First-principles data

## tetragonal (P42/nmc) Hf0.5Zr0.5O2 doped with 6.25 at.% Ce (cation basis), Hf15Zr15Ce2O64 SQS supercell, one configuration, matched to the polar phase's (001) plane at 0% biaxial strain, own lowest-energy orientation
LDA results
remark: the same calculation in r2SCAN+rVV10 missed its lab check
one third of the trace of the static dielectric tensor at fixed strain: 52.7
static κ normal to the film at fixed strain, in-plane fourfold axis: 67.2
lowest principal static κ at fixed strain: 20.2
intermediate principal static κ at fixed strain: 65.8
highest principal component of the static clamped-strain permittivity: 71.9

## antipolar orthorhombic (Pbca) ZrO2 with Ga on 6.25% of the cation sites and Ta on 6.25% of the cation sites, stress-free, one quasi-random Zr28Ga2Ta2O64 cell
r2SCAN+rVV10 results
remark: not checked against measurements
energy relative to the polar o-phase (Pca2_1): 3.2 meV per formula unit

## MgO in Fm-3m, substitutional Au impurity at the Mg site, lowest-energy configuration for each charge state
DD-r2SCAN results
remark: not checked against measurements
Ω_rel for q = -1 with E_F at the valence-band maximum: 14.6 Å^3
relaxation volume in charge state -1 with the Fermi level at the conduction band minimum: 4.2 Å^3
change in formation energy per unit tensile biaxial strain in the (001) plane for charge state -1 with the Fermi level at the valence band maximum: -230 meV/%
∂E_form/∂ε for [110] uniaxial loading with free lateral relaxation, tensile strain positive, charge -1, Fermi energy at the VBM: -108 meV/%

## m-HfO2, substitutional Hg impurity at the Hf site, N↑ − N↓ equivalent to 0 μB at q = 0 and 1 μB at q = -1
HISS results
remark: a lower electronic state was found; the carrier changes its orbital on the way; one vibration describes it poorly; such barriers missed their lab check, and real ones can be far lower
Marcus barrier height for electron trapping at the defect with charge 0: 0.09 eV

## isolated system of one neutral aluminum atom and one neutral thallium atom, energies in the center-of-mass system, collision at zero impact parameter, lowest state found
scalar-relativistic MP2 results
remark: not checked against measurements; lacks spin-orbit coupling, which matters here
closest-approach distance at 1 eV: 2.027 Å
closest-approach distance at 3 eV: 1.871 Å
closest-approach distance at 10 eV: 1.618 Å
closest-approach distance at 30 eV: 1.351 Å
closest-approach distance at 100 eV: 1.066 Å

## Pt(110) slab, initially bare, with Cl surface coverage of 2.3 atoms per square nanometre, reaction Cl(g) → Cl(surface), A = 0.87 nm² per surface cell
rev-vdW-DF2//r2SCAN+rVV10 results
remark: r2SCAN+rVV10 missed its lab check; its electronic state is in doubt; r2SCAN+rVV10's magnetism here may be an artefact
coverage-averaged reaction energy, 0 → this coverage: -3.42 eV

## zincite (ZnO), Zn vacancy defect adjacent to a substitutional F impurity at the O site, lowest-energy configuration for each charge state
HSE06 results
remark: not checked against measurements
Ω_rel for q = +1 with E_F at the valence-band maximum: 8.7 Å^3
relaxation volume in charge state +1 with the Fermi level at the conduction band minimum: 11.3 Å^3
change in formation energy per unit tensile biaxial strain in the (001) plane for charge state +1 with the Fermi level at the valence band maximum: -111 meV/%
strain derivative of the defect formation energy for uniaxial stress along [100] (tensile strain positive), charge state +1, E_F at the VBM, minimum over defect orientations: -34 meV/%
upper limit over orientations of the formation energy vs. tensile strain slope, uniaxial stress along [100], charge +1, Fermi energy at the valence band edge: -26 meV/%

## the reaction Rh(acac)(cod)* → Rh(cod)* + acac* on Rh(111) precovered with 0.6 acac per nm², 1.57 nm² cell, acac: acetylacetonate, cod: 1,5-cyclooctadiene
RPBE//rev-vdW-DF2 results
remark: DFT didn't follow the whole path; the clean surface's value is doubtful
ΔΔE_TS (covered − clean, each vs. gas phase): 0.30 eV

## gas-phase reaction PF3 + NH3 → PF2(NH2) + HF
r2SCAN-D4//PBE0-D3(BJ) results
remark: not checked against measurements
ΔrH(298 K): 51.2 kJ/mol

## the gas-phase dissociative electron attachment e⁻ + Pb(OH)3 → Pb(OH)2⁻ + OH
PBE0-D3(BJ)//ωB97X-D3(BJ) results
remark: not checked against measurements
thermodynamic threshold (T = 0 K): 0.20 eV

## HfCl4 adsorbed on hydroxylated hexagonal La2O3(0001), with 10.0 OH per nm², coverage 0.83 per nm², intact
RPA@PBEsol//r2SCAN+rVV10 results
remark: not checked against measurements; one of several forms of this termination; the surface is metastable, as it has a lower form; a bond of the surface opens
binding energy to the surface (negative if bound): -3.64 eV

## bare Mo(110) versus β-Si3N4(0001) with 6.0 OH and 6.0 NH per nm², initial uptake of MoCl5 after the inhibitor aniline (100 Pa; a full layer wherever it stays), precursor partial pressure 10 Pa
transition-state theory on optB88-vdW//r2SCAN+rVV10 (no better than guessing on published processes) results
remark: r2SCAN+rVV10 missed its lab check on sticking probabilities; first steps on ideal surfaces, not a film's selectivity; the slab has a lower form; this approach missed its lab check on selectivity; uptake on hydroxylated Si3N4 may be too high
decades of uptake selectivity, Mo(110) over hydroxylated Si3N4, at 550 °C: 2.2